Calculated properties

| crystal | case | theory | remark | out-of-plane polar cation–anion displacement in cation layer 1 [angstrom] | out-of-plane polar cation–anion displacement in cation layer 2 [angstrom] | out-of-plane polar cation–anion displacement in cation layer 3 [angstrom] | out-of-plane polar cation–anion displacement in cation layer 4 [angstrom] | out-of-plane polar cation–anion displacement in cation layer 5 [angstrom] | out-of-plane polar cation–anion displacement in cation layer 6 [angstrom] |
|---|---|---|---|---|---|---|---|---|---|
| short-circuited TiN(111)/Al₀.₆₇Sc₀.₃₃N(0001)/TiN(111) capacitor with a wurtzite film and Ti-terminated electrodes | 8 cation planes thick, ordered alloy with zigzag chains of the rarer cation, rock-salt TiN strained to fit the film, abrupt single-domain model, polarized from bottom to top, with one N moved from the film's outermost layer into the electrode at the top interface, one per 55 Å², neutral cell, planes counted from the interface that the polarization points away from | r²SCAN+rVV10 | not checked against measurements; the electrode is strained by up to 5.6% | 0.62 | 0.51 | 0.52 | 0.52 | 0.53 | 0.52 |